{"compound": "MgZn3Sn2O8", "space_group": "#166", "method": "rigid-ion Morse (force field)", "elastic Debye temperature [K]": 425.2}